compound; space group; case; functional; remark; result
WTa; P-1; substitutional Zr on the Ta site (Zr(Ta)) (site 3 of 4), substitution level 1/16; PBEsol; -; density of electronic states g(E) within roughly 0.4 eV on either side of the Fermi level 0.727 states/eV per atom
YLa₂Mg; I-4m2; neutral O interstitial (Oᵢ), relative to the pure elements, supercell of 36 atoms; HSE06; doubtful: it includes the strain energy of another functional's geometry; formation energy -5.72 eV
CrAgRb₂Cl₆; R-3; -; r2SCAN; -; "calculated maximum gap around the Fermi energy 1.775 eV; calculated ε(lowest unoccupied) − ε(highest occupied) 1.775 eV"
PtSnGe(110) surface; F-43m; film thickness 6.6 Å; r2SCAN; -; "average nearest-neighbor distance 2.615 Å; vertical distance between the film's topmost and bottommost nuclei 4.785 Å; minimum interatomic distance 2.504 Å"